Computed values

Calculations on CO adsorbed on Rh(111) precovered with 4.0 CHC per nm² (1.01 nm² cell) with rev-vdW-DF2 (remark: the surface itself rearranges) yield a minimum bond length from adsorbed-species carbon to surface rhodium of 2.10 Å and an intra-adsorbate C–O bond length of 1.19 Å.